SnGe2SiO8 (P2/m), -1% biaxial strain in the (001) plane / MACE-MPA-0 (machine-learned potential) / strain energy: 2.154 meV per atom / mean in-plane stress σ∥ (positive = tensile): -3.447 GPa